diamond cubic elemental silicon [Fd-3m], N–O complex (N(i)–O(i)), charge 0, spin 1/2, about Cs symmetry, nucleus: Si with 4 Si at 2.36 to 2.43 Å, 5.63 Å from the atom with the most spin by hybrid DFT (HSE06) (remark: this charge is never the stable one) → spin density integrated over the atom's Voronoi cell 0.053 electrons, PAW-sphere s spin population of the atom 0.010 electrons, net p-electron spin within the atom's projector augmented-wave sphere 0.018 electrons